First-principles data

- Ag8MnAl7Te16 (space group I-4, No. 82): HSEsol magnetization M 0.13 Bohr magnetons per atom
- cobalt triphosphide skutterudite: r2SCAN magnetization M 0.00 Bohr magnetons per atom
- Nb3V (space group Cmcm): PBEsol magnetization M 0.00 Bohr magnetons per atom
- Sc5SbSe4 (space group R-3m, No. 166): r2SCAN magnetization M 0.00 Bohr magnetons per atom